| Crystal | Symmetry | Method | Energy of formation [eV/atom] |
|---|---|---|---|
| Co2MnV | Fm-3m | r²SCAN | -0.2 |
| AsBa6Mo5O24 | P-1 | r²SCAN | -2.6 |
| Fe13Pt3 | Amm2 | r²SCAN | -0.1 |
| Ga6ThTe8 | P63/mmc | r²SCAN+D4 | -0.6 |
| spinel magnesium scandium selenide | Fd-3m | r²SCAN | -1.8 |
| Hf3N8Nb4 | P63/mmc | r²SCAN | -1.6 |
| AsNdOZn | R-3m | r²SCAN | -2.0 |
| Br5GaSn2 | Cmcm | r²SCAN | -0.7 |